{"compound": "In2Po5", "space_group": "C2/m", "system": "sheet, 2 layers", "method": "DFT-LDA", "cleavage energy [J/m^2]": 0.3}
{"compound": "Co2AsTe2", "space_group": "P63/mmc", "system": "sheet, 4 layers", "method": "rVV10", "cleavage energy [J/m^2]": 0.6}
{"compound": "YGaI4", "space_group": "C2/m", "system": "sheet, 1 layer", "method": "r2SCAN+rVV10", "cleavage energy [J/m^2]": 0.2}
{"compound": "SnAt2", "space_group": "P63mc", "system": "sheet, 3 layers", "method": "rVV10", "cleavage energy [J/m^2]": 0.3}